Computed values

We ran r²SCAN on a nearest-neighbor H_i–Ge_Si pair in low quartz (O2Si) (charge +1, C1 symmetry, local vibrational mode: the 2nd highest of 2, a bend or wag of H across its bond to O) (remark: less sure, as it changed much in a smaller cell; may lie within the host's longitudinal optical band) and found that its change in harmonic vibrational frequency on ¹⁸O labelling of one ¹⁶O lying 0.99 Å from the H of the defect is -5.8 1/cm.
When Nb on Hf's site next to interstitial H in monoclinic HfO2 (P21/c) (charge +1, C1 symmetry, local vibrational mode: the highest of 2, mainly a stretch of O-H) is calculated with r²SCAN, the H→D isotope shift of the defect's harmonic vibrational frequency is -940.3 1/cm, the ν(H)/ν(D) (harmonic, H → D at the defect) is 1.375 and the change in harmonic vibrational frequency on ¹⁸O labelling of one ¹⁶O lying 0.98 Å from the H of the defect is -10.9 1/cm.